Compound	Symmetry	System	experiment	Theory	Remark	Enthalpy of formation [eV per atom]
HgHI	P1	free-standing 2D crystal, number of layers: 1	-	PET-OMat-S+D3(BJ) (machine-learned potential)	-	-0.27
Ti₆PdSb	Pm3̄	-	-	DFT (LDA)	-	-0.44
LaZn₂GeC	Cmcm	-	-	DFT-r2SCAN	-	-0.18
HfS₂Cl₂	C2/m	-	-	DFT (LDA)	doubtful: it includes the strain energy of another functional's geometry	-1.60
Fr₄OCl₂	I4/mmm	-	-	DFT-PBEsol	-	-1.45
chalcopyrite ZnGeAs₂	-	-	formation enthalpy = -73.2 kJ/mol	DFT-HSE06	-	-0.25
MgZnGeSiAs₄	I4̄	-	-	DFT-PBEsol	-	-0.19
Ru₂Ni₂Cu₃	R3m	-	-	DFT-PBEsol	-	0.15
Sn₂PtS₆	C2/m	-	-	DFT (LDA)	doubtful: it includes the strain energy of another functional's geometry	-0.56
ZnHg₇Se₄Te₄	P3m1	-	-	DFT-PBEsol	-	-0.18
Ba₂V₃O₉	P2₁	-	-	DFT-PBEsol	-	-2.75
Y16Sc3Al5O36	P1	-	-	DFT-PBEsol	-	-3.47